First-principles data

| compound | space group | system | method | near-Fermi-level density of states (DOS, window half-width ≈ 0.2 eV) [states/eV per atom] |
|---|---|---|---|---|
| CuAuCa$_{2}$P$_{2}$ | P-6m2, hexagonal | (10-10)-plane biaxial strain: -0.5% | LDA | 0.212 |